Crystal, Symmetry, Method, High-frequency dielectric constant, Lowest zone-centre optical mode frequency [1/cm], Highest optical phonon frequency for q → 0 including the nonanalytic term [1/cm]
CaAgSb, No. 62, r2SCAN, 13.83, 38, 211